Computed values

Q: What does PET-OMat-S (machine-learned potential) give for ordered Hf0.75Ti0.25Si0.5Ge0.5 in #69?
A: The ω_max(Γ) of the simulation cell is 343.1 cm^-1 and the E_mix (ref. Ti2SiGe and Hf2SiGe, both Pmmm) is 15.96 meV per atom.

Q: What does MACE-MPA-0+D3(BJ) (machine-learned potential) give for Zn6SeTe5 in #156?
A: The bulk elastic modulus is 51 GPa.